DFT results

## interstitial O near the a-SiO2/a-InGaZnO4 interface, d = 1.8 Å from interface 1 into a-SiO2, bonding: 2 Si (q = +2), 2 Si (q = -2)
HISS results
remark: one site in one model; a metastable level in HSE06; includes a wider rearrangement of the stack; the defect moves or rebonds away from this site; not converged with the cell's size; the same calculation in HSE06 missed its lab check
trap energy E_T − E_V for the +1/0 transition, with respect to the a-InGaZnO4 valence band: 1.14 eV